Simulation summary

| compound | case | theory | remark | result |
|---|---|---|---|---|
| gaseous BMe(NEtMe) | name: (ethylmethylamido)(methyl)boron | ωB97X-D3(BJ) | - | ZPE correction 4.123 eV |
| gaseous Se(NH2)(OiPr)⁻ | doublet, anion of: amido(isopropoxo)selenium | ωB97X-D3(BJ) | - | ZPE correction 3.310 eV |
| gaseous BF3(OMe2)⁻ | doublet, in loosely held pieces, anion of: (dimethyl ether)trifluoroboron | ωB97X-D3(BJ) | - | ZPE correction 2.318 eV |
| gaseous YCl2(OEt)⁻ | doublet, anion of: dichloro(ethoxo)yttrium | ωB97X-D3(BJ) | - | ZPE correction 1.942 eV |
| gaseous B(OMe) | name: methoxoboron | ωB97X-D3(BJ) | - | ZPE correction 1.181 eV; lowest harmonic wavenumber ν̃_min 62 1/cm; largest harmonic wavenumber 3187 1/cm |
| gaseous MoCl4⁺ | doublet, cation of: molybdenum tetrachloride | ωB97X-D3(BJ) | - | ZPE correction 0.157 eV; lowest harmonic wavenumber ν̃_min 34 1/cm; largest harmonic wavenumber 528 1/cm |
| gaseous GaMe2Cl⁻ | doublet, anion of: chlorodimethylgallium | ωB97X-D3(BJ) | - | ZPE correction 1.941 eV |
| gaseous InH2Cl | name: chlorodihydridoindium | ωB97X-D3(BJ) | - | ZPE correction 0.357 eV |
| gaseous SnCl(NMe2)2 | name: chlorobis(dimethylamido)tin | ωB97X-D3(BJ) | - | ZPE correction 4.485 eV |
| gaseous TeH(CF3)⁻ | doublet, anion of: hydrido(trifluoromethyl)tellurium | ωB97X-D3(BJ) | - | ZPE correction 0.478 eV; lowest harmonic wavenumber ν̃_min 88 1/cm; largest harmonic wavenumber 2154 1/cm |
| gaseous HNC | name: hydrogen isocyanide | ωB97X-D3(BJ) | - | ZPE correction 0.431 eV |
| gaseous GeH3(SH) | name: (sulfanyl)germane | ωB97X-D3(BJ) | - | ZPE correction 0.899 eV; lowest harmonic wavenumber ν̃_min 168 1/cm; largest harmonic wavenumber 2756 1/cm |
| gaseous Si(NHtBu)⁻ | triplet, anion of: (tert-butylamido)silicon | ωB97X-D3(BJ) | a ground state's spin is unsure; the ion is at best metastable | ZPE correction 3.739 eV |
| gaseous SnS | name: tin monosulfide | ωB97X-D3(BJ) | - | ZPE correction 0.033 eV; harmonic frequency ωe 535 1/cm |
| gaseous CaH2⁻ | doublet, anion of: calcium dihydride | ωB97X-D3(BJ) | - | ZPE correction 0.164 eV |
| gaseous WHCl3 | name: trichlorohydridotungsten | ωB97X-D3(BJ) | - | ZPE correction 0.282 eV; lowest harmonic wavenumber ν̃_min 88 1/cm; largest harmonic wavenumber 2118 1/cm |
| gaseous NiPr2⁺ | singlet, rearranged, cation of: diisopropylaminyl radical | ωB97X-D3(BJ) | - | ZPE correction 5.338 eV |
| gaseous Mo(PF3)⁺ | sextet, cation of: (trifluorophosphine)molybdenum | ωB97X-D3(BJ) | - | ZPE correction 0.284 eV; lowest harmonic wavenumber ν̃_min 130 1/cm; largest harmonic wavenumber 990 1/cm |
| gaseous SbH2(SiH3)⁻ | doublet, anion of: dihydrido(silyl)antimony | ωB97X-D3(BJ) | the ion is at best metastable | ZPE correction 0.932 eV; lowest harmonic wavenumber ν̃_min 91 1/cm; largest harmonic wavenumber 2036 1/cm |
| gaseous GeMe2I⁻ | singlet, anion of: iododimethylgermanium | ωB97X-D3(BJ) | - | ZPE correction 1.970 eV |
| gaseous FeCl2(CO)3⁺ | sextet, cation of: tricarbonyldichloroiron | ωB97X-D3(BJ) | a ground state's spin is unsure | ZPE correction 0.660 eV |
| gaseous La(SH)⁺ | doublet, cation of: (sulfanyl)lanthanum | ωB97X-D3(BJ) | - | ZPE correction 0.212 eV |
| gaseous Co(OAc) | name: (acetato)cobalt | ωB97X-D3(BJ) | - | ZPE correction 1.394 eV; lowest harmonic wavenumber ν̃_min 42 1/cm; largest harmonic wavenumber 3190 1/cm |
| gaseous GeF2(OH)2 | name: difluorodihydroxygermane | ωB97X-D3(BJ) | - | ZPE correction 0.887 eV; lowest harmonic wavenumber ν̃_min 139 1/cm; largest harmonic wavenumber 3892 1/cm |